Computed values

Compound & Case & Theory & Remark & Result \\
\hline
a-SiO2 slab with 4.1 surface OH per nm² & reaction O-H* + AlMe3 → O-AlMe2* + CH4 (AlMe3 = trimethylaluminium) at a full inhibitor layer of acetic acid (bound by AcOH + OH* → C2H3O2* + H2O; 3.4 per nm²), less one molecule per cell,, surface cell area 1.45 nm², p = 10 Pa & transition-state theory on rev-vdW-DF2//r²SCAN+rVV10 & not checked against measurements; one patch of a glass that a learned potential made; the slab has a lower form; with estimated vibrations & Arrhenius activation energy referenced to the adsorbed state at 250 °C 0.60 eV; decadic logarithm of the rate coefficient in s⁻¹ for reaction out of the adsorbed state at 250 °C 7.3; decadic logarithm of the reverse reaction rate constant, k in s⁻¹, at 250 °C -5.4; Arrhenius activation energy for desorption of the gaseous product at 250 °C 0.01 eV; log10 of the rate coefficient for desorption of the gaseous product in s⁻¹ at 250 °C 12.8; log10 of the reactive sticking coefficient at 250 °C -2.3 \\
amorphous Si3N4 with 4.3 NH2 and 4.3 NH per nm² & reaction N-H* + Ru(EtCp)2 → N-Ru(EtCp)* + EtCpH (Ru(EtCp)2 = bis(ethylcyclopentadienyl)ruthenium) at a full inhibitor layer of butanoic acid (bound by nPrCOOH + NH2* → C4H7O2* + NH3; 4.3 per nm²), less one molecule per cell,, 1.16 nm² cell, gas at 10 Pa & transition-state theory on optB88-vdW//r²SCAN+rVV10 & not checked against measurements; an unconfirmed saddle; its edge-sharing tetrahedra may be unusually reactive; one patch of a glass that a learned potential made; the slab has a lower form; with estimated vibrations & Arrhenius activation energy referenced to the adsorbed state at 250 °C 3.77 eV; decadic logarithm of the rate coefficient in s⁻¹ for reaction out of the adsorbed state at 250 °C -23.4; decadic logarithm of the reverse reaction rate constant, k in s⁻¹, at 250 °C 1.8; log10 of the reactive sticking coefficient at 250 °C -33.0 \\